First-principles data

crystal & space group & functional & average volume per atom [Å³/atom] \\
\hline
BaAuF6 & C2/m & r2SCAN+rVV10 & 14.9 \\